DFT results

r²SCAN predicts that interstitial Ti (Tiᵢ) diffusion in bromellite (BeO) (path: the lowest for long-range travel within one plane, charge +2) (remark: the supercell may bias an open shell's anisotropy; not checked against measurements) has a diffusion barrier at -1.5% volume change under isotropic (hydrostatic) strain of 1.206 eV, a diffusion barrier at +1.5% volume change under isotropic (hydrostatic) strain of 1.229 eV, a migration energy at -2% biaxial strain in the (001) plane of 1.000 eV, a migration energy at +2% biaxial strain in the (001) plane of 1.332 eV, a minimum hopping barrier among orientations at ε = -1% under uniaxial stress σ ∥ [100] of 1.148 eV and a minimum hopping barrier among orientations at ε = +1% under uniaxial stress σ ∥ [100] of 1.200 eV.